First-principles data

Compound; Space group; System; Functional; Remark; Result
strontium phosphide (Sr2P); R-3m, no. 166; (11-20) facet, 8.8 Å thick; r²SCAN; doubtful: the gap is so narrow that the bands may be crossed or inverted; calculated lowest direct band-gap energy E_dir 0.308 eV
Sr2InSbO6; P21/c, no. 14; neutral Sr_Sb, periodic cell with 40 atoms; r2SCAN+D3(BJ)-ATM; -; "net magnetic moment of the simulation cell (spin only) 3 μ_B; largest local spin magnetic moment μ_spin 0.360 μ_B"